formula  space group  system  functional  formation energy [eV]
Cr2Ta2C3  C2/m, monoclinic  neutral v_C, Wyckoff 4i, x = 0.24, y = 0, z = 0.75, carbon-rich growth  r²SCAN  1.71
wurtz-kesterite ZnAg2SiS4  -  neutral v_Zn, Zn-rich chemical potentials  r²SCAN  3.59
Pd2FeSe2  Ibam, orthorhombic  neutral v_Se, Se-rich chemical potentials  r²SCAN  1.89
Ga9Pt2Y3  Immm, orthorhombic  neutral v_Ga, Wyckoff 2d, x = 0.5, y = 0, z = 0.5, gallium-rich growth conditions  r²SCAN  0.81
MgAl2SiN4  I-42m  neutral N vacancy, N-rich  r²SCAN  5.99
ordered Cd0.75Zn0.25Te  I-42m, tetragonal  neutral v_Zn, Zn-rich chemical potentials  r2SCAN+rVV10  2.65
Rh5CsS8  C2/m, monoclinic  neutral v_Cs, Cs-rich chemical potentials  r²SCAN  2.56
Zr5Ti7O24  Pc  neutral O vacancy, site 2a at 0.23 0.17 0.35, O-rich  r²SCAN  5.57
Ba5Nb4O15  P-3m1  neutral O vacancy, site 6i at 0.16 0.84 0.39, O-rich  r²SCAN  5.71
Dy(SeO3)Cl  Pnma  neutral Cl vacancy, Cl-rich  r²SCAN  4.86
KVH2P2O6  Cmc2_1, orthorhombic  neutral Va_H, 4a position, fractional coordinates 0, 0.17, 0.55, hydrogen-rich environment  r2SCAN+U  1.70
MnP-type PdSi  Pnma  neutral Si vacancy, Si-rich  r²SCAN  0.57